Simulation summary

Calculations on WOCl3 adsorbed on the silicon-terminated (112) face of tetragonal WSi2 already carrying 14.5 silicon adatoms per square nanometer (A = 1.24 nm²) with rev-vdW-DF2 (remark: the surface itself rearranges; the layer rearranges into a lower form than its reference; the search may have missed a lower arrangement of the layer) yield a shortest bond from adsorbate W to surface Si of 2.48 Å, a shortest bond from adsorbate Cl to surface Si of 2.31 Å, a shortest bond from adsorbate O to surface Si of 1.69 Å, a longest W-Cl bond length within the adsorbate of 2.56 Å and a W-O bond length within the adsorbate of 1.90 Å.